compound  symmetry  case  theory  result
PtNiGe2  Pmn21  (100) surface, 5.4 Å film  MACE-MPA-0 (machine-learned potential)  E_surf 1.17 J/m2
Mg3O2Se(11-20) slab  P-3m1  6.6 Å slab  SevenNet-l3i5 (machine-learned potential)  E_surf 0.36 J/m2
Sr4MgZnN4  Cmmm  -  PBEsol+U  calculated HOMO-LUMO gap 0.048 eV
CoFe(11-20) slab  R-3m  5.1 Å slab  PBE  E_surf 2.36 J/m2